Q: What does ωB97M-V//ωB97X-D3(BJ) give for the gas-phase ligand exchange Rh(acac)(cod) + SiH(CH3)3 → RhH(cod) + Si(CH3)3(OC(CH3)(CHC(CH3)(O))) (acac: acetylacetonate, cod: 1,5-cyclooctadiene) (remark: not checked against measurements; the saddle lies below the separated products)?
A: The H(TS) − H(separated reactants) at 298 K on the singlet (S = 0) surface is 89.5 kJ/mol.

Q: What does HSE06 at r2SCAN's lattice give for the complex formed by phosphorus on the carbon site and titanium on the silicon site in 4H-CSi (4H polytype, charge +1, C3v symmetry, atom: the defect's P, with 3 Si and 1 Ti as neighbours)?
A: The Einstein wavenumber ν̃_E in the stiffest direction with the remaining atoms held fixed is 454 cm⁻¹.

Task: estimate the HSE result for zirconium on the cadmium site in CdTe.
Answer: emission FWHM at 300 K for hole capture in charge state +1 0.28 eV

Task: estimate the r2SCAN+rVV10 result for one Cl guest atom on free-standing monolayer h-BN containing a four-atom pore (one N site and its three neighbours) whose 6 rim atoms each bear one H (remark: the atom probably desorbs more easily than it passes).
Answer: ΔE_ZPE for permeation through the sheet, starting from the adsorption site 0.01 eV

Q: What does HSE06 on r2SCAN+rVV10 geometries give for substoichiometric polar Pca2_1 ZrO2 with uncompensated oxygen vacancies occupying 1.56% of the O sublattice ((001) orientation, +2% equibiaxial strain, Zr32O63 simulation cell, homogeneous P reversal via Pbcm, O traversing the metal-ion planes) (remark: not checked against measurements)?
A: The transition-state energy for polarization switching, relative to the initial polar state is 166.0 meV per formula unit.

Task: estimate the transition-state theory on ωB97M-V//PBE0-D3(BJ) with Lindemann falloff result for the gas-phase reaction Nb((CH3)3CN)(N(CH3)2)3 → Nb((CH3)3CN)(CH3NCH2)(N(CH3)2) + HN(CH3)2 (remark: this method missed its lab check on main-group rates; the saddle lies below the separated products).
Answer: upper bound on the rate constant as log10(k/s⁻¹), 300 °C, 100 Pa N2 -1.6

Q: What does rev-vdW-DF2 give for Al(dmap)(CH3)2 adsorbed on Al/Ni-terminated NiAl(110) precovered with 2.4 dmap per nm² (1.64 nm² cell, dmap: 1-dimethylamino-2-propoxide) (remark: the layer has a lower arrangement that the search missed)?
A: The net Bader charge of the adsorbate is -0.01 e, the ΔWF on adsorption is -0.19 eV and the ω_max of the adsorbate (harmonic) is 3057 cm⁻¹.

Q: What does DD-PBE0 on HSE06 geometries give for gold on the aluminum site in corundum (Al2O3) (charge -1, spin 1/2, about C1 symmetry, nucleus: Au with 6 O at 2.05 to 2.42 Å, part of the defect and with the most spin)?
A: The integrated spin magnetization in the atom's Voronoi volume is 0.593 electrons.

Task: estimate the HSE06 ΔSCF on r2SCAN geometries result for an O atom (neighbours Ga at 1.85 Å (which has 4 O), In at 2.12 Å (5 O), In at 2.14 Å (5 O); 3.62 Å from the defect) at an O vacancy with one H 2.4 Å away (charge -1; as H on metal; the missing O was bonded to 3 In and 1 Ga; the metals nearest to the vacant site are Ga at 1.4 Å, In at 1.9 Å, In at 2.1 Å, In at 2.5 Å and Ga at 3.4 Å) in amorphous InGaZnO4 (remark: not checked against measurements; a learned potential made the glass; it may ionize in a larger cell; metals trap two of the electrons, and in HSE06 such forms are almost never as stable as charge +1; without the cell's charged background, about 0.2 eV higher per unit of positive charge).
Answer: core-electron binding energy shift ΔCEBE of O 1s from the O mean in the defect-free film -0.18 eV

Q: What does r²SCAN give for Pd_i in amorphous HfO2 (charge state 0, averaged over the lowest-energy site in each cell) (remark: a learned potential made the glass)?
A: The Bader charge of Pd is 0.04 e and the total magnetic moment is 0.0 Bohr magnetons.

Q: What does r²SCAN give for InSb (F-43m) with Si on 3.12% of the In sites (4.5×10²⁰ cm⁻³) (periodic array of neutral dopants, at the undoped r2SCAN+rVV10 lattice, no spin-orbit coupling) (remark: not checked against measurements; the Fermi level is uncertain; the doped cell's gap is inverted; the sampled k-points may miss some valleys)?
A: The Fermi energy measured from the bottom of the conduction band is 1.004 eV.

Q: What does one-shot HSE06 on r2SCAN+rVV10 orbitals and geometries give for a free-standing fluorite (Fm-3m) CeO2(100) slab with 6 cation layers (top and bottom surfaces each with 1 × (3 O exchanged for 2 N) per 29 Å² cell) (remark: this method missed its lab check; the k-mesh can miss a band edge)?
A: The depth of the bulk valence band maximum below the average of the two surface vacuum levels is 6.18 eV.

Task: estimate the PBEsol ΔSCF on r2SCAN+rVV10 geometries result for a Hf atom (bonded to 4 Cl, and to F of the surface) of intact adsorbed HfCl4 on anatase TiO2(101) fluorinated to 5.2 terminal and 5.2 bridging F per nm² (adsorbate coverage of 0.86 per nm²) (remark: not checked against measurements; less sure for a transition metal in a compound).
Answer: E_B(Hf 4f7/2) − E_B(Hf 4f7/2 of Hf bonded to 4 Cl in gas-phase HfCl4) -1.44 eV

Q: What does rev-vdW-DF2 give for an ordered monolayer of the aminosilane C22H49NSi (O-H* + R-SiMe2(NMe2) → O-SiMe2R* + HNMe2, R = octadecyl) on α-quartz SiO2(10-10) with 7.6 vicinal silanols per nm² (2.55 molecules per nm², 2 per cell) (remark: this kind of calculation missed its lab check; such changes were mostly too negative)?
A: The ΔWF upon coating (vacuum-level offset, band bending not included) is -1.18 eV.

Task: estimate the r2SCAN on r2SCAN+rVV10 geometries result for the reaction B-C + CH3OH → B-OCH3 + H-C of one molecule with one B-C bond in amorphous SiBCN with 8% H (modelled as Si28B24N54C8H10) (at one 1.6 Å bond picked as typical, with the attacked B bonded to 2 N and 1 C, and the leaving C to 2 B and 2 Si at angles of 92°, 118° and 121° to the bond) (remark: barely checked against measurements; the glass is a bond-switching model; other bonds change too; this glass's gap and easiest reactions may be those of defects; probably about 0.2 eV too low, to judge by coupled cluster on molecules; includes the molecule's move from another atom, where it may react more easily).
Answer: barrier height from the molecule's lowest-energy configuration adjacent to the bond 3.45 eV

Q: What does ωB97M-V//r2SCAN+rVV10 give for the reaction Zr(py)* + pyridine(g) → Zr(py)2* (py = pyridine) at a top Zr atom (originally bonded to 6 F; already out on the surface, 6.4 Å from its lattice site) on F-terminated m-ZrO2(-111) (18.0 F nm⁻²) (with surface reconstruction, 1.33 nm² surface cell) (remark: not checked against measurements; crowded by its periodic images; includes a rearrangement of the surface; the surface has many rebuilt forms, and lower ones may exist; the surface is metastable, as it has a lower form)?
A: The ligand-uptake reaction energy is -1.84 eV.

Q: What does DD-RSH-CAM give for zirconium on the germanium site in triclinic Ge4S3Se (space group P-1, no. 2) (ordered alloy, Wyckoff 2i, site coordination 2 S + 1 Se, d_avg = 2.48 Å)?
A: The emission bandwidth at 300 K for electron capture by a center of charge +2 is 0.26 eV.

Q: What does optB88-vdW on rev-vdW-DF2 geometries give for an ordered monolayer of the alcohol C18H38O (R-OH → RO* + H*, R = octadecyl, H* on a surface anion) on rutile SnO2, clean (110) surface (3.11 × 10¹⁴ molecules/cm², 2 per cell) (remark: not checked against measurements; sensitive to the slab's thickness)?
A: The monolayer formation energy per molecule from the uncoated substrate and the vapor (negative values favorable) is -3.84 eV.

Task: estimate the rev-vdW-DF2 result for the reaction Al(N(CH3)2)3* → Al(N(CH3)2)2* + N(CH3)2* on Al-terminated θ-CuAl2(001) precovered with 3.3 (Cp) per nm² (supercell area of 1.83 nm²) (remark: this method missed its lab check on clean surfaces' barriers; the surface itself rearranges; the layer rearranges into a higher form than its reference, and a lower one may exist; the search may have missed a lower arrangement of the layer; it binds differently on the clean surface).
Answer: ΔE_TS relative to the clean surface (gas-phase reference for both) 2.53 eV

Task: estimate the r²SCAN result for wurtzite AlN with 16.7% Zn and 16.7% Hf on the cation sublattice ((0001)-oriented film at -1% biaxial strain, single Al32Zn8Hf8N48 special quasirandom structure, lowest unconstrained polarization-switching path found for 48 formula units) (remark: not checked against measurements).
Answer: transition-state energy for polarization switching, relative to the initial polar state 75.4 meV per formula unit

Q: What does r²SCAN give for an O atom (bonded to 3 Ga at 1.84 to 1.87 Å) in Ga-Zn-O in the amorphous phase (Ga:Zn at. ratio 5:1) (quenched, defect-free, sample ID 5) (remark: such values missed their lab check; a learned potential made the glass)?
A: The ¹⁷O NMR quadrupolar coupling parameter C_Q is 4.94 MHz and the asymmetry η_Q of the quadrupole coupling tensor is 0.26.

Q: What does r2SCAN ΔSCF on r2SCAN+rVV10 geometries give for a surface Cu atom (bonded to 9 Cu, and to W of the adsorbate; 0.1 Å below the adsorbate-free surface's top heavy atom; one of 2 alike) beside the adsorbed product of the step W(CO)5* → W(CO)4* + CO* (earlier: W(CO)6 dissociates at its bond to CO) on bare Cu(111) (coverage 1.14 per nm²) (remark: its lab check passed, but had no case like this; the product may have lower forms)?
A: The Cu 2p3/2 core-level binding energy relative to E_F (calibrated against one experimental peak) is 932.71 eV, the Cu 2p3/2 core-level shift with respect to the substrate line is -0.09 eV, the Cu 2p3/2 BE shift from the substrate line (initial-state part only) is -0.12 eV and the final-state relaxation term in BE(Cu 2p3/2) − BE(substrate Cu 2p3/2) is 0.03 eV.

Task: estimate the LAK on r2SCAN geometries result for an O atom (bonded to 2 In and 1 Ga; 2.77 Å from the defect) at an O vacancy (charge 0; the missing O was bonded to 2 In and 2 Ga; nearest metals Ga at 1.3 Å, In at 1.9 Å, In at 2.2 Å, Ga at 2.6 Å and Ga at 3.6 Å) in amorphous In-Ga oxide (In:Ga = 1:1) (remark: such values missed their lab check; a learned potential made the glass).
Answer: ¹⁷O NMR quadrupolar coupling parameter C_Q 3.93 MHz

Task: estimate the result of a mean-field microkinetic model on RPBE//rev-vdW-DF2 (worse than guessing on published processes) for thermal atomic layer deposition of MoSi2 from MoF6 followed by SiH4 on the Mo/Si-terminated (110) surface of tetragonal MoSi2 (doses: 10 Pa for 2 s then 100 Pa for 10 s, with 5 s purges) (remark: this model missed its lab check; some by-products' volatility is assumed; saturation is unsure, as dense layers rebuild the surface; a dose's limit may be the assumed depth at some temperatures).
Answer: lower limit of the ALD temperature window (scanned from 50 to 400 °C) 125 °C and atomic layer deposition window, upper temperature (scanned 50–400 °C) 400 °C